First-principles data

Rb2FrBr3 (#164) | PET-MAD-S 1.6 (machine-learned potential) | K0 11 GPa
Ru2ScGe2 (#139) | vdW-DF-cx | K0 154 GPa
Zr4N3 (#139) | PET-OMat-S (machine-learned potential) | K0 195 GPa
AlCoTaLi (#216) | PET-OMat-S (machine-learned potential) | K0 151 GPa
ordered Zr0.5Ti1.5Ge (#107) | PET-MAD-S 1.6 (machine-learned potential) | K0 107 GPa
Ir3Ru7 (#187) | DFT (PBEsol) | K0 360 GPa
MgBa3O (#221) | SevenNet-0 (machine-learned potential) | K0 35 GPa
Cu2PdAgHf2 (#139) | MACE-MPA-0 (machine-learned potential) | K0 134 GPa
Na2CdGeO4 (I-4) | DFT (PBEsol) | K0 67 GPa
ZnPd2Ti (#139) | DFT (PBEsol) | K0 179 GPa
Ta2RuCo3Ni2 (Cmmm) | SevenNet-l3i5 (machine-learned potential) | K0 238 GPa
Au2Pd3Ca (#191) | PET-OMat-S (machine-learned potential) | K0 106 GPa
MnCr5 (#12) | MEAM (force field) | K0 180 GPa
Ga2Zn3MgP2N8 (#1) | DFT (PBEsol) | K0 186 GPa
Pt8Sr2Sb5P7 (#1) | PET-OMat-S (machine-learned potential) | K0 113 GPa
YCo3Ir2 (P6/mmm) | MACE-MPA-0 (machine-learned potential) | K0 161 GPa
MoV (#129) | DFT (PBEsol) | K0 239 GPa
MgPtGa3 (I4mm) | MACE-MPA-0 (machine-learned potential) | K0 73 GPa
Mg4K2Cs2Sb3As (#107) | PET-MAD-S 1.6 (machine-learned potential) | K0 20 GPa
Hg6CdSeTe2S4 (#8) | DFT (PBEsol) | K0 50 GPa
SrCd6Zn3Ag (P-6m2) | DFT (r2SCAN) | K0 58 GPa
Al2V3C (#213) | DFT (PBEsol) | K0 199 GPa
Sn3HfS5Se3 (#6) | PET-MAD-S 1.6+D3(BJ) (machine-learned potential) | K0 36 GPa
MgZn5STe4Se (Pm) | SevenNet-l3i5+D3(BJ) (machine-learned potential) | K0 54 GPa
InCuAg2Se4 (#121) | PET-OMAD-S (machine-learned potential) | K0 52 GPa
GaRhIr5Mo (#47) | PET-MAD-S 1.6 (machine-learned potential) | K0 268 GPa
InZnLa6 (#139) | SevenNet-l3i5 (machine-learned potential) (remark: doubtful: it relaxed to a cell whose proportions differ from the given one's by over 8%) | K0 36 GPa
quadruple perovskite Al4Mn3YO12 | SevenNet-0 (machine-learned potential) (remark: not the ground state) | K0 182 GPa
CuAgBaSb2 (#129) | DFT (PBEsol) | K0 66 GPa
GaIn6As2Sb5 (#160) | DFT (PBEsol) | K0 46 GPa
Y4SbP2Bi (#123) | PET-OMat-S (machine-learned potential) | K0 67 GPa
NiPtS4 (#2) | r2SCAN+D3(BJ) | K0 51 GPa